{"formula": "W(100) without adsorbates", "case": "recoil ejection of W from the surface, kick along the outward normal to the W atom, which has 9 W-W bonds to the surface and is outermost, 0.80 nm² cell at 0 K", "xc": "r2SCAN molecular dynamics", "remark": "not checked against measurements; r2SCAN probably overstates the slab's magnetism; the free atom's calculated spin isn't the real one's", "outward kinetic energy left to the W once it has escaped (estimated after a recoil of 8.911 eV) [eV]": 0.35, "outward kinetic energy left to the W once it has escaped (estimated after a recoil of 11.26 eV) [eV]": 2.88}